Computed values

With SOGGA, we obtain for Mg$_{5}$PdAg$_{4}$ (space group P4/mmm, no. 123) an electronic DOS in a window of about ±0.2 eV centered on the Fermi energy of 0.316 states/eV per atom.
Calculations on the (100) surface of GaAl$_{2}$BN$_{4}$ (space group I$\bar{4}$, no. 82) (8.5 Å thin film) with DFT-r2SCAN yield an average nearest-neighbor distance of 1.693 Å, a separation of the film's two opposite outermost atomic planes of 7.885 Å and a shortest interatomic distance of 1.513 Å.
With PBEsol+DMFT, we obtain for the (001) surface of Ba$_{2}$CuP$_{2}$O$_{8}$ (space group C2/m, no. 12) (19.8 Å thin film) (remark: not the ground state) a calculated band gap of 3.75 eV.
With DFT-PBEsol, we obtain for the neutral Ga vacancy (site 3 of 3) in In$_{2}$Ga$_{3}$AsSb$_{4}$ (space group Cm, no. 8) (30-atom host supercell, chemical potentials taken from the elemental phases) (remark: doubtful) an E$_{form}$ of 2.00 eV.
With r²SCAN+rVV10, we obtain for the (001) surface of CuCo2As2O8 (space group P-1) (12.4 Å film) an E$_{vac}$ − E$_{CBM}$ of 6.19 eV.
With DFT-r2SCAN, we obtain for Te-site S (site 4 of 4) in PtPd$_{3}$Te$_{8}$ (space group P$\bar{3}$m1, no. 164) (x_S = 12.5%) an electronic DOS in a window of about ±0.4 eV centered on the Fermi energy of 0.433 states/eV per atom.
With HSE06+D3, we obtain for diphosphorus trisulfide (space group Pmn2$_{1}$, no. 31) a lattice parameter along the a axis of 10.58 Å, a length of lattice vector b of 5.322 Å, a lattice parameter c of 4.554 Å, a density of 2.047 g/cm³, an average nearest-neighbor distance of 2.111 Å and an average interlayer spacing of 5.322 Å.
With BLYP, we obtain for NiGaSn$_{2}$O$_{6}$ (space group R3, no. 146) a magnetic moment of 0.15 μB per atom.
With DFT-r2SCAN, we obtain for the (11$\bar{2}$0) surface of lanthanum cobalt manganite (space group R$\bar{3}$, no. 148) (10.9 Å thin film) an average nearest-neighbor distance of 1.986 Å, a separation of the film's two opposite outermost atomic planes of 10.20 Å and a shortest interatomic distance of 1.813 Å.
Calculations on Se substituting for S (site 1 of 4) in ZrTaMo2S8 (space group P-6m2) (1 in 32) with HSE06+D3(BJ) yield an electronic DOS in a window of about ±0.4 eV centered on the Fermi energy of 0.181 states/eV per atom.
Calculations on Y-site Sr (12-fold site) in Y$_{4}$CuIn (space group P2$_{1}$/m, no. 11) (1 of 16 replaced) with DFT-HSE06 yield an energy of substitution of 0.57 eV.
Calculations on Bi substituting for Cd in Cu2CdSnS4 (space group Pmn21) (1 in 4) with vdW-DF2 (remark: doubtful: it includes the strain energy of another functional's geometry) yield an energy of substitution of 1.59 eV.